DFT results

crystal, space group, case, theory, result
Pt2Mo-type Ni₂V, #71, -0.8% biaxial strain in the (010) plane, r²SCAN, d_max from Ni to its first coordination shell 2.522 Å; strain along the (010) plane normal 1.089 %
SnNi₂Zr₂, #65, -0.75% biaxial strain in the (010) plane, r²SCAN, d_max from Ni to its first coordination shell 2.703 Å; strain along the (010) plane normal 0.502 %
NiCaBa, #11, -1% uniaxial strain along [100], r²SCAN, d_max from Ni to its first coordination shell 2.438 Å; mean transverse normal strain 0.328 %
Ni₄Fe, #71, -1.5% biaxial strain in the (100) plane, r²SCAN, d_max from Ni to its first coordination shell 2.507 Å; strain along the (100) plane normal 1.203 %
CuNiLaCa, #38, -3% uniaxial strain along [001], r²SCAN, d_max from Ni to its first coordination shell 2.522 Å; mean transverse normal strain 1.004 %
NiCu₂Y₆Mg₃, #65, +0.5% biaxial strain in the (010) plane, r²SCAN, d_max from Ni to its first coordination shell 2.962 Å; strain along the (010) plane normal -0.462 %